Computed values

With r2SCAN+rVV10, we obtain for a surface Ru atom (bonded to 9 Ru, and to O of the adsorbate; 1.1 Å below the adsorbate-free surface's top heavy atom) beside intact adsorbed WOCl4 on Ru(0001)-p(2×2)-O (θ = 1/4, hcp sites) (areal coverage of 0.99 per square nanometer) (remark: at best metastable, as a reacted form is lower) a smallest bonded Ru–Ru distance of 2.61 Å, a max. Ru-Ru bond distance of 2.74 Å and an interatomic distance of the Ru-O bond (substrate to adsorbate) of 2.20 Å.